Calculated properties

Formula	Symmetry	Case	Functional	Remark	Result
alpha-quartz SiO2	P3221	complex of the O vacancy and Ge replacing Si, total magnetic moment 1 μB for q = -1 and 0 μB for q = -2	HISS	the same atoms are lower as another defect; such barriers missed their lab check, and real ones can be far lower	classical barrier to electron trapping by the defect in charge state -1, from configuration-coordinate curves 0.11 eV; Marcus barrier for electron capture in charge state -1 0.10 eV
In-Zn-O in the amorphous phase (In:Zn at. ratio 1:5)	-	O atom (bonded to 4 Zn; 3.05 Å from the defect) at interstitial H (charge -1; as a hydroxyl; nearest metals Zn at 2.5 Å, Zn at 2.6 Å, Zn at 2.6 Å, Zn at 2.7 Å and In at 2.7 Å)	r2SCAN	not checked against measurements; a learned potential made the glass; it may ionize in a larger cell; metals trap two of the electrons, and in HSE06 such forms are almost never as stable as charge +1; includes a lasting rearrangement of the glass; without the cell's charged background, about 0.2 eV higher per unit of positive charge; with the core hole its sign may differ	O 1s BE shift (initial state only) vs. mean O BE of the defect-free film 0.01 eV; initial-state contribution to the O 1s binding energy shift, referenced to the same atom with no defect present 0.01 eV
m-HfO2	-	complex of an interstitial N atom and Ta replacing Hf, charge +1, spin 1/2, about C1 symmetry, nucleus: Ta with 7 O at 2.00 to 2.27 Å and 1 N at 2.10 Å, part of the defect, 2.1 Å from the atom with the most spin	DD-PBE0 on HSE06 geometries	transition-metal guests' couplings missed their lab check; this charge is never the stable one; the isotropic part lacks core polarization	dipolar hyperfine coupling constant of ¹⁸¹Ta (T in A∥ = a_iso + 2T) 1.67 MHz
am-In2O3	-	In atom (bonded to 6 O at 2.07 to 2.52 Å), pristine, quenched model 6	r2SCAN with semicore states	such values missed their lab check, which had only other elements; a learned potential made the glass	¹¹⁵In NMR quadrupolar coupling parameter C_Q 178 MHz
wurtzite AlN	P63mc	complex of C replacing N and C replacing N, charge +1, spin 1/2, about Cs symmetry, nucleus: Al with 4 N at 1.88 to 1.90 Å, 4.92 Å from the atom with the most spin, mean of 2 alike	PBEsol on HSE06 geometries	this charge is never the stable one; the isotropic part lacks core polarization	isotropic hyperfine parameter a for ²⁷Al 5.72 MHz; ²⁷Al dipolar hyperfine coupling b (A∥ = a_iso + 2b) 0.80 MHz
the reaction Hf(NH2)(Cp)* → Hf(NH2)* + (Cp)* on Hf/N-terminated HfN(100)	-	-	harmonic transition-state theory on RPBE//rev-vdW-DF2	the saddle has no imaginary mode on a rigid slab; close to its periodic image, so may depend on the cell's size; DFT didn't follow the whole path	log10 of the forward rate constant in s⁻¹ at 200 °C -7.6; log10 of the forward rate constant in s⁻¹ at 300 °C -4.0; log10 of the forward rate constant in s⁻¹ at 400 °C -1.5; log10 kb (s⁻¹ per site, unit coverages) at 300 °C 8.1
bare Al(111)	-	ordered monolayer of the phosphonic acid C10H6F17O3P (R-PO(OH)2 → RPO3* + H2, R = 1H,1H,2H,2H-perfluorodecyl), 2.9 molecules per nm², 1 per cell	rev-vdW-DF2	this kind of calculation missed its lab check; such changes were mostly too negative; a thicker slab binds a little more weakly	work function shift ΔΦ on coating 0.79 eV
wurtzite GaN	P63mc	complex of In replacing Ga and Ca replacing Ga, charge 0, spin 1/2, about C1 symmetry, nucleus: Ga with 4 N at 1.93 to 1.95 Å, 4.66 Å from the atom with the most spin	DD-PBE0 on HSE06 geometries	the isotropic part lacks core polarization	Fermi contact term for ⁶⁹Ga -10.6 MHz; dipolar hyperfine coupling T(⁶⁹Ga) (A∥ = A_iso + 2T) 3.37 MHz
the aqueous cleavage of the Sn-O bond of Sn(OH)-OSnOH (a cluster model of SnO) by HF	-	3 further explicit waters, etchant at 1 mol/L, a path on which the metal first binds the new group	ωB97M-V/C-PCM//B3LYP-D4	this method missed its lab check; includes the metal's uptake of water; the metal may hold too few waters; forms with a further bridge, which can be much lower, were left out	reactant-complex free energy at 25 °C, referenced to the free reactants -98.3 kJ mol⁻¹; first transition-state free energy referenced to the reactants at infinite separation (tin–fluorine bond formation, 25 °C) -91.9 kJ mol⁻¹; free energy at 25 °C of the intermediate with the bond unbroken and a new non-aqua ligand on the metal centre, relative to the isolated reactants -129.6 kJ mol⁻¹; ΔG(separated reactants → product complex) at 25 °C -102.2 kJ mol⁻¹
OH on Se's site in free-standing monolayer WSe2 (2H) under 2% biaxial compression	-	-	r2SCAN+rVV10	-	stable charge state at midgap Fermi level 1 e
cubic Y2O3	Ia-3	complex of Si replacing Y and Al replacing Y, charge state -1, on the Y site with 6 O neighbors at 2.28 Å and the Y site with 6 O neighbors at 2.25–2.33 Å	r2SCAN	-	q_Bader(O) for one atom 1.6 Å from the defect center -1.57 e; q_Bader(O) for one atom 1.8 Å from the defect center -1.56 e; q_Bader(O) for one atom 2.5 Å from the defect center -1.57 e; q_Bader(Y) for one atom 2.7 Å from the defect center 2.20 e; q_Bader(O) for one atom 2.8 Å from the defect center -1.58 e; q_Bader(O) for one atom 2.9 Å from the defect center -1.57 e
monoclinic Ga2O3	-	complex of an interstitial Li atom and Ca replacing Ga, ground-state structure at each charge state q	HSE06	the supercell may bias an open shell's anisotropy; not checked against measurements	rate of change of the formation energy with equibiaxial tensile strain in (001), charge +1, Fermi level at the top of the valence band -396 meV/%; strain sensitivity of the charged-state formation energy at the VBM, q = +1, uniaxial tensile stress along [100], signed per unit tensile strain -158 meV/%
pristine Ta(110)	-	C atom (in C3H9Si; bonded to 3 H and Si) of the adsorbed product of the step SiHMe3 → SiMe3* + H*, at a coverage of 0.81/nm²	PBEsol ΔSCF on r2SCAN+rVV10 geometries	not checked against measurements; the product may have lower forms	core-level C 1s binding-energy shift (relative to C bonded to 3 H and Si in gaseous SiHMe3, after adding the adsorbate-free surface's work function) -1.23 eV
CuAl2	I4/mcm	Mn-C pair (Mn on Cu's site and interstitial C), θ phase structure, 96-site supercell, 3.99 Å apart, sharing 1 host neighbour, C beside 4 Al	r2SCAN	not checked against measurements; the functionals find different magnetic states; may not be converged with the k-mesh	Eb (positive if bound) -0.010 eV
In vacancy near the interface of HfO2 on In-terminated InAs(001)	-	HfO2 on the lower cation-terminated (001) side of InAs, interface 2, site 0.2 Å into the InAs with a coordination shell of 2 As and 3 O	HSE06	one site in one model; the carrier is trapped on other atoms nearby; the defect moves or rebonds away from this site	net spin magnetic moment in charge state 0 1 Bohr magnetons; shortest O–As separation across the vacancy, charge state 0 1.83 angstrom; largest local magnetic moment by Hirshfeld analysis, on In, charge state 0 0.36 Bohr magnetons
in-plane migration of the substitutional W plus Al-site vacancy pair along the Σ3 (112)[1-10] symmetric tilt boundary of IrAl with the CsCl structure	-	-	RPBE	not checked against measurements; may depend on the cell's width; a path might leave an antisite behind; not relaxed in its magnetic state	migration activation energy Ea,m parallel to [11-1] 3.82 eV
Si(111), with one H on each top Si atom, after 7.8 exchanges per nm² of H for Cl	-	one impact of a neutral 25 eV Ar atom, incident along the normal, on a line that passes 1.72 Å from Cl 2.1 Å above the top and 1.72 Å from Si at the top, slab at 0 K	PBEsol molecular dynamics	not checked against measurements; one trajectory, not a mean	z_top − z_Ar for the Ar that stays, relaxed, with z_top the host's highest atom 1.5 angstrom; distance from the Ar that stays to the nearest Si atom (after relaxing) 2.52 Å; number of the slab's bonds left broken between the atoms that remain, after relaxing 0.00
initially bare rutile GeO2(110), after adsorbing 3.7 HCl per nm²	-	removal of one surface atom as H2O(g), 1.07 nm² cell	RPBE//r2SCAN+rVV10	not checked against measurements; an upper bound; sensitive to the slab's thickness	minimum removal energy over the sites sampled, any ligands coming from the surface 2.19 eV
adlayer of RuCp on Al/Ru-terminated RuAl(110)	-	in-plane cell area 1.01 nm²	rev-vdW-DF2	not checked against measurements; a forced packing, past saturation	ΔEf per adsorbate at 4.9 nm^-2 vs. Ru(s), CH4(g), H2(g), mean 6.05 eV
In-Ga-O in the amorphous phase (In:Ga at. ratio 1:5)	-	Ga atom (bonded to 4 O; 2.74 Å from the defect) at an O vacancy (charge +2; the missing O was bonded to 2 Ga; nearest metals Ga at 2.7 Å, Ga at 2.7 Å, Ga at 2.9 Å, Ga at 2.9 Å and Ga at 3.4 Å)	LAK on r2SCAN geometries	such values missed their lab check; a learned potential made the glass; includes a lasting rearrangement of the glass; the sign means little, as η is near 1	⁷¹Ga quadrupole coupling constant (C_Q) -31.7 MHz
aqueous [Ca(C2H7O7P2)(H2O)5]⁺	-	pentagonal bipyramidal, singlet, ligand bound by 2 phosphoryl O, protonated at alcohol O and phosphoryl O ×3; ligand, in any protonation state: 1-hydroxyethane-1,1-diphosphonate	ωB97M-V/SMD//B3LYP-D4 with 12 explicit outer waters	-	total IAO charge of the explicit outer hydration shell 0.56 e
gaseous Mg(SiMe3)2	-	name: bis(trimethylsilyl)magnesium	G0W0@ωB97X-D3(BJ)//ωB97X-D3(BJ)	-	IE of occupied level 1, numbered from the top with degenerate levels merged 7.5 eV
bare Mo(110)	-	band of the rock of CH3 bonded to Mo and Si (mixed with the rock of CH3 bonded to Si; the highest in wavenumber of 3 such; one mode per cell) at the reacting site after the step SiMe3(NMe2) → SiMe3* + NMe2*, 1.1 nm² cell	r2SCAN+rVV10	such values missed their lab check in r2SCAN+rVV10; the product may have lower forms	wave number (harmonic) 848 1/cm; harmonic wavenumber after deuteration (H → D) 684 1/cm
pristine Ru(0001)	-	surface Ru atom (bonded to 9 Ru, and to Br of the adsorbate; level with the adsorbate-free surface's top heavy atom; one of 3 alike) beside intact adsorbed SiBr4, at a coverage of 0.99/nm²	PBEsol ΔSCF on r2SCAN+rVV10 geometries	its lab check passed, but had no case like this; at best metastable, as a reacted form is lower	BE(Ru 3d5/2) relative to the Fermi edge with single-line experimental calibration 279.73 eV; Ru 3d5/2 BE shift from the substrate signal -0.26 eV